Simulation summary

rev-vdW-DF2 predicts that hcp scandium (#194) has a closest Sc–Sc separation of 3.181 angstrom.